First-principles data

Within DFT (PBEsol), Cd4LaY (space group F-43m) is found to have a ΔE_f of -0.33 eV atom⁻¹.